diamond cubic elemental silicon, Zn in an interstitial position (Zn$_\text{i}$), net spin moment: 0 μB for charge +2, 1 μB for charge +1 | HISS (remark: this method missed its lab check) | E(+/2+) - E$_{VBM}$ 0.53 eV | E$_{CBM}$ - E(+/2+) 0.89 eV
Ag (Fm-3m), free-standing 1.74 nm thick (110) film, 12 atomic layers | RPBE on rescaled r2SCAN geometries (remark: this method missed its lab check on elements' work functions) | Φ 3.99 eV
ML SnSe (structure type: SnS), in a form with no polar shift, on its own relaxed lattice | r2SCAN+rVV10 (remark: not checked against measurements) | E − E$_{polar}$ 29.85 meV per 4-atom cell
amorphous In-Ga-Zn oxide (In:Ga:Zn = 2:1:1), Zn atom (bonded to 3 O at 1.90 to 1.94 Å), defect-free, quenched sample 3 | r²SCAN (remark: such values missed their lab check; a learned potential made the glass) | ⁶⁷Zn quadrupolar coupling constant C_Q 53.7 MHz | asymmetry parameter of the nuclear quadrupole interaction 0.04
tin-alloyed rutile TiO$_{2}$ containing 3 Sn in place of Ti per 8 formula units, one quasi-random cell, stress-free, space group C2, the ideal rutile cell's axes a ≤ b, single domain at 0 K and fixed strain | PBEsol (remark: the same calculation in r2SCAN+rVV10 missed its lab check; functionals give different space groups; the cell is polar, so this may be a frozen ferroelectric's response; undoped rutile TiO2 comes out much too soft) | secant permittivity along b between ±1 MV/cm 51.3 | b-axis induced polarization at E = 1 MV/cm (stiffer bias polarity) 4.38 μC/cm² | charged energy density for a b-axis field of 1 MV/cm with the dielectrically stiffer polarity 2.19 J/cm³ | induced polarisation along the b axis at 1 MV/cm (softer polarity) 4.52 μC/cm² | stored energy density ∫E dP from 0 to 1 MV/cm along b, on the softer side of the P–E curve 2.29 J/cm³
HfZrO$_{4}$ (hafnium zirconate) (Pc), H–C defect pair (H$_\text{i}$–C$_\text{O}$), polar orthorhombic phase, Hf and Zr in alternate (001) planes, charge 0, spin 1/2, on the O site with 2 Hf and 1 Zr at a mean 2.11 Å, about C1 symmetry, nucleus: Hf with 6 O at 2.07 to 2.23 Å, 1 C at 2.15 Å and 1 H at 2.54 Å, 2.15 Å from the atom with the most spin | r2SCAN on HSE06 geometries (remark: this charge is never the stable one; the isotropic part lacks core polarization) | isotropic hyperfine coupling constant of ¹⁷⁷Hf -28.0 MHz | dipolar ¹⁷⁷Hf hyperfine coupling constant T (A∥ = a$_{iso}$ + 2T) 1.34 MHz
TaSi$_{2}$ (tantalum disilicide) (P6$_{2}$22), missing Si atom (VSi) | r2SCAN + dilute-defect thermodynamics (remark: this method missed its lab check on diffusion in compounds) | effective formation energy at 300 °C in the stoichiometric crystal 2.00 eV | apparent defect formation energy at 300 °C, 0.2 at.% excess Si 3.00 eV | apparent defect formation energy at 300 °C, 0.2 at.% excess Ta 0.87 eV
gas-phase dissociative electron attachment e⁻ + SnH2(NCMe) → SnH(NCMe)⁻ (as loosely held pieces) + H, NCMe: acetonitrile | B2GP-PLYP-D3(BJ)//ωB97X-D3(BJ) (remark: not checked against measurements) | thermochemical threshold at 0 K 1.60 eV